Computed values

Calculations on Cr(PO₄)F (No. 15) (at 300 K) with r2SCAN+U yield a κL,a of 6.7 W/(m K), a κL along b of 6.4 W/(m K) and a lattice thermal conductivity along the c axis of 7.9 W/(m K).
With DFT (r2SCAN), we obtain for SrAl4Sb2O12 (I4/m) (at 300 K) a κL of 5.3 W/(m K), an isotopically pure κph of 5.3 W/(m K), a κL at 100 nm grain size of 3.8 W/(m K), a phonon thermal diffusivity of 2.1 mm²/s, a volumetric heat capacity at constant volume of 2.56 MJ/(m³ K) and a mode-heat-capacity-weighted average anharmonic linewidth as a percentage of frequency of 1.3.
With r2SCAN+rVV10, we obtain for CrPSeS₃ (No. 12) (at 300 K) a κL,a of 15 W/(m K), a κL along b of 9.4 W/(m K) and a lattice thermal conductivity along the c axis of 2.0 W/(m K).
Calculations on NaFePO₄ (No. 62) (at 300 K) with r2SCAN+U yield a κL,a of 1.9 W/(m K), a κL along b of 1.8 W/(m K) and a lattice thermal conductivity along the c axis of 1.7 W/(m K).
Calculations on Tl₂Nb₃Br₉ (No. 12) (at 300 K) with r2SCAN+rVV10 yield a κL,a of 0.46 W/(m K), a κL along b of 0.33 W/(m K) and a lattice thermal conductivity along the c axis of 0.40 W/(m K).
Calculations on Li₂Si₃O₇ (No. 57) (at 600 K) with DFT (r2SCAN) yield a κL of 2.7 W/(m K), an isotopically pure κph of 2.8 W/(m K), a κL at 100 nm grain size of 2.6 W/(m K), a phonon thermal diffusivity of 0.92 mm²/s, a volumetric heat capacity at constant volume of 2.96 MJ/(m³ K) and a mode-heat-capacity-weighted average anharmonic linewidth as a percentage of frequency of 4.9.
With DFT (r2SCAN), we obtain for MgP2 (Cmce) (at 300 K) a κL,a of 4.0 W/(m K), a κL along b of 2.9 W/(m K) and a lattice thermal conductivity along the c axis of 3.6 W/(m K).
With DFT (r2SCAN), we obtain for 4H-ZnSe (P63mc) (at 300 K) a κL,a of 16 W/(m K), a κL along b of 16 W/(m K) and a lattice thermal conductivity along the c axis of 15 W/(m K). Experiment gives ZnSe (F-43m) a thermal conductivity of 18 W/(m K) (300 K, CVD material). Experiment gives ZnSe (cubic, F-43m) a thermal conductivity of 18 W/(m K) (single crystal).
Calculations on BaZr(BO₃)₂ (No. 167) (at 300 K) with DFT (r2SCAN) yield a κL,a of 2.1 W/(m K), a κL along b of 2.1 W/(m K) and a lattice thermal conductivity along the c axis of 1.6 W/(m K).
With DFT (r2SCAN), we obtain for B19 MoRh (at 300 K) (remark: metallic, and in good metals electrons carry most of the heat; the lattice part leaves out scattering by electrons, so may be too high) a κL of 23 W/(m K), an isotopically pure κph of 28 W/(m K), a κL at 100 nm grain size of 16 W/(m K), a phonon thermal diffusivity of 8.4 mm²/s, a volumetric heat capacity at constant volume of 2.69 MJ/(m³ K) and a mode-heat-capacity-weighted average anharmonic linewidth as a percentage of frequency of 0.39.
Calculations on Sr₆GaN₅ (No. 193) (at 600 K) with DFT (r2SCAN) yield a κL,a of 1.6 W/(m K), a κL along b of 1.6 W/(m K) and a lattice thermal conductivity along the c axis of 2.2 W/(m K).
Calculations on Cu₂ZnMnS₄ (No. 121) (at 300 K) with DFT (r2SCAN) (remark: metallic, and in good metals electrons carry most of the heat; the lattice part leaves out scattering by electrons, so may be too high) yield a κL,a of 11 W/(m K), a κL along b of 11 W/(m K) and a lattice thermal conductivity along the c axis of 12 W/(m K).
Calculations on PbZrO₃ (No. 148) (at 600 K) with r2SCAN+rVV10 yield a κL of 2.6 W/(m K), an isotopically pure κph of 2.6 W/(m K), a κL at 100 nm grain size of 2.0 W/(m K), a phonon thermal diffusivity of 1.1 mm²/s, a volumetric heat capacity at constant volume of 2.39 MJ/(m³ K) and a mode-heat-capacity-weighted average anharmonic linewidth as a percentage of frequency of 5.5.
With DFT (r2SCAN), we obtain for ZnSn(BO₃)₂ (No. 148) (at 600 K) a κL of 4.9 W/(m K), an isotopically pure κph of 5.1 W/(m K), a κL at 100 nm grain size of 3.9 W/(m K), a phonon thermal diffusivity of 1.4 mm²/s, a volumetric heat capacity at constant volume of 3.63 MJ/(m³ K) and a mode-heat-capacity-weighted average anharmonic linewidth as a percentage of frequency of 2.5.
With r2SCAN+rVV10, we obtain for Sr₂MnAs₂ (No. 72) (at 300 K) a κL,a of 2.5 W/(m K), a κL along b of 2.2 W/(m K) and a lattice thermal conductivity along the c axis of 3.7 W/(m K).
With r2SCAN+U, we obtain for Ni₂FePdO₆ (No. 146) (at 600 K) (remark: metallic, and in good metals electrons carry most of the heat; the lattice part leaves out scattering by electrons, so may be too high) a κL,a of 6.8 W/(m K), a κL along b of 6.8 W/(m K) and a lattice thermal conductivity along the c axis of 6.9 W/(m K).